First-principles data

FePtPdNi (Pmmm) (-1.5% biaxial strain in the (010) plane) was studied in DFT-PBEsol, where its density of states within about 0.2 eV of the Fermi energy equals 0.926 states/eV per atom, its average electron speed at the Fermi level equals 3.101 10⁵ m/s, its near-EF spin polarization equals -54.82 %, its largest local spin magnetic moment μ_spin equals 3.112 Bohr magnetons, its strain energy per atom equals 5.701 meV per atom and its average in-plane normal stress (+ tensile, − compressive) equals -4.692 GPa.
Within rev-vdW-DF2, ordered MoS1.5Se0.5 (P3m1) is found to have a density of states within about 0.2 eV of the Fermi energy of 0.398 states/eV per atom.
Within DFT-PBE, Si2CGe (R3m) (-1.6% biaxial strain in the (0001) plane) is found to have a density of states within about 0.2 eV of the Fermi energy of 0.227 states/eV per atom and an average in-plane normal stress (+ tensile, − compressive) of -0.736 GPa.
Within LAK, SrCaScReO6 (F-43m) is found to have a density of states within about 0.2 eV of the Fermi energy of 0.473 states/eV per atom and a largest local spin magnetic moment μ_spin of 0.000 Bohr magnetons.
Within DFT (r2SCAN), Pb2BiNbO6 (P4/mmm) (cell parameters taken from Ba2BiNbO6) is found to have a density of states within about 0.2 eV of the Fermi energy of 0.172 states/eV per atom.
ordered CaSnSe1.5Te1.5 (Cm) was studied in DFT-PBE, where its density of states within about 0.2 eV of the Fermi energy equals 0.108 states/eV per atom.
Within WC, ordered PdGe0.5Si0.5 (Pmc21) is found to have a density of states within about 0.2 eV of the Fermi energy of 0.273 states/eV per atom.
Within vdW-DF-C09, Cu2PdH2 (I4/mmm) is found to have a density of states within about 0.2 eV of the Fermi energy of 0.222 states/eV per atom.
Within WC, ordered InHf0.5Zr0.5Si (P-3m1) (at a pressure of 8 GPa) is found to have a density of states within about 0.2 eV of the Fermi energy of 0.661 states/eV per atom.
TiAu2 (I4/mmm) was studied in AM05, where its density of states within about 0.2 eV of the Fermi energy equals 0.704 states/eV per atom, its average electron speed at the Fermi level equals 1.636 10⁵ m/s and its largest local spin magnetic moment μ_spin equals 0.000 Bohr magnetons.
SnP (P-3m1) was studied in PBE+D3(BJ), where its density of states within about 0.2 eV of the Fermi energy equals 0.171 states/eV per atom, its average electron speed at the Fermi level equals 4.951 10⁵ m/s and its ΔE (vs. I4mm phase) equals 43.30 meV per atom.
Within DFT (r2SCAN), TiN (Fm-3m) (cell parameters taken from HfN) is found to have a density of states within about 0.2 eV of the Fermi energy of 0.544 states/eV per atom and an average electron speed at the Fermi level of 5.825 10⁵ m/s.
Ti2Ru3RhAl2 (P4/mmm) (biaxially strained by +2% in the (001) plane, cell otherwise fixed) was studied in DFT-PBE, where its density of states within about 0.2 eV of the Fermi energy equals 0.380 states/eV per atom, its strain energy per atom equals 15.39 meV per atom and its average in-plane normal stress (+ tensile, − compressive) equals 8.949 GPa.
face-centered cubic Al was studied in PBE+D3, where its density of states within about 0.2 eV of the Fermi energy equals 0.369 states/eV per atom and its average electron speed at the Fermi level equals 15.05 10⁵ m/s.
Co3NiSi4 (R3) (at a pressure of 1.5 GPa) was studied in DFT (LDA), where its density of states within about 0.2 eV of the Fermi energy equals 0.380 states/eV per atom.
Within WC, Zr2RhGa (Pmmm) is found to have a density of states within about 0.2 eV of the Fermi energy of 0.891 states/eV per atom and an average electron speed at the Fermi level of 3.632 10⁵ m/s.
Within DFT-PBEsol, fluorite-type Al2Cu is found to have a density of states within about 0.2 eV of the Fermi energy of 0.280 states/eV per atom and an average electron speed at the Fermi level of 11.46 10⁵ m/s.
WSiC2 (P3m1) was studied in DFT (r2SCAN), where its density of states within about 0.2 eV of the Fermi energy equals 0.366 states/eV per atom, its shear modulus (VRH average) equals 95.28 GPa, its E_Hill equals 253.1 GPa, its elastic stiffness coefficient c11 equals 417.3 GPa, its elastic stiffness coefficient c12 equals 141.7 GPa and its elastic stiffness coefficient c13 equals 141.2 GPa.
PtCu3Sn4 (P2/m) (under biaxial strain of -2% in the (010) plane) was studied in DFT-PBE (remark: doubtful), where its density of states within about 0.2 eV of the Fermi energy equals 0.342 states/eV per atom and its strain energy per atom equals 5.647 meV per atom.
Within DFT (r2SCAN), Al4Sb3N (P-43m) is found to have a density of states within about 0.2 eV of the Fermi energy of 0.271 states/eV per atom.
MnP-type NiSi (at a pressure of 20 GPa) was studied in DFT (LDA), where its density of states within about 0.2 eV of the Fermi energy equals 0.214 states/eV per atom.
A sheet of Mo3SnTe8 (+2.4% biaxial strain in its plane) was studied in PBE+D3(BJ), where its density of states within about 0.2 eV of the Fermi energy equals 0.489 states/eV per atom, its strain energy per atom equals 9.318 meV per atom and its mean normal membrane stress (tension positive) equals 3.053 N/m.
Pt5TlSi (P4/mmm) (under biaxial strain of +0.75% in the (001) plane) was studied in AM05, where its density of states within about 0.2 eV of the Fermi energy equals 0.495 states/eV per atom.
Fe6Ga2C (P4/mmm) (-3.6% biaxial strain in the (100) plane) was studied in DFT-PBEsol, where its density of states within about 0.2 eV of the Fermi energy equals 0.829 states/eV per atom, its near-EF spin polarization equals -49.93 %, its largest local spin magnetic moment μ_spin equals 2.129 Bohr magnetons and its average in-plane normal stress (+ tensile, − compressive) equals -16.94 GPa.